According to PBE0@PBE, ordered Sn$_{0.5}$Ge$_{0.5}$O$_{2}$ in P$\bar{4}$2$_{1}$m, #113 has a calculated energy gap of 3.5 eV.
According to revPBE+D3(BJ), ordered Cd$_{0.5}$Hg$_{0.5}$Se in P3m1, #156 has a calculated energy gap of 0.0 eV.
According to SCAN, the WZ aluminum arsenide(10$\bar{1}$0) surface (17.4 Å thick film) has a calculated energy gap of 1.8 eV. When bulk AlAs (cubic, F-43m) is measured, the band gap is 2.16 eV (indirect).
According to hybrid DFT (HSE06), an isolated sheet of ordered NbTe$_{1.5}$S$_{0.5}$ has a calculated energy gap of 0.0 eV.